## amorphous SiO2 of ordinary density, built by bond switching, one Ar atom, at one cell's bottleneck, in a ring of 8 Si and 8 O atoms, centred 2.03 Å from the nearest atom of the undisturbed glass, closest contact Ar to O 2.62 Å
r2SCAN on r2SCAN+rVV10 geometries results
remark: the same calculation in r2SCAN+rVV10 missed its lab check on average over such films; the glass is a bond-switching model
barrier to permeation (highest point of the easiest path through the glass, relative to the free gas): 1.44 eV
barrier to diffusion (highest point of the easiest path through the glass, relative to the lowest site): 1.52 eV

## amorphous InGaZnO4 surface at a coverage of 6.9 OH per nm², F atom (in F6Mo; bonded to Mo, and to In of the surface; one of 2 alike) of reacted MoF6 (turned into F6MoO (with O from the slab, on In and Zn)), adsorbate coverage of 0.86 per nm²
PBEsol ΔSCF on r2SCAN+rVV10 geometries results
remark: its lab check passed, but had no case like this; one small patch, and a learned potential made the glass; the surface is metastable, as it has a lower form; other products may be lower
core-level F 1s binding energy (from the vacuum level of the adsorbate-free surface, calibrated to one measured line): 689.52 eV